DFT-r2SCAN run on Ti3CuO (Cmcm) finished: number of 3d electrons per titanium atom in filled states = 2.9, normalized first moment of the occupied Ti 3d projected density of states about E_F = -1.78 eV, number of 3d electrons per copper atom in filled states = 9.6, normalized first moment of the occupied Cu 3d projected density of states about E_F = -3.73 eV, number of 2p electrons per oxygen atom in filled states = 4.9, normalized first moment of the occupied O 2p projected density of states about E_F = -7.80 eV
DFT-r2SCAN run on Ag-Zn-Ga compound Ag₆ZnGa₂ (C2/m) finished: number of 4d electrons per silver atom in filled states = 9.8, normalized first moment of the occupied Ag 4d projected density of states about E_F = -5.18 eV, number of 3d electrons per zinc atom in filled states = 10, normalized first moment of the occupied Zn 3d projected density of states about E_F = -7.78 eV, number of 4s electrons per gallium atom in filled states = 1.4, normalized first moment of the occupied Ga 4s projected density of states about E_F = -6.48 eV